Calculated properties

When intermetallic MnNi3Co (space group I4mm, no. 107) is calculated with MEAM (force field), the volume is 11.3 Å³/atom. When intermetallic La2PtNi3 (space group R-3m, no. 166) is calculated with HISS, the volume is 17.3 Å³/atom. We ran GGA-PBEsol on Ru2Ni4CoCu (space group C222) and found that its volume is 11.2 Å³/atom. We ran GGA-PBEsol on CdCuGe2P3As (space group P1) and found that its volume is 20.9 Å³/atom.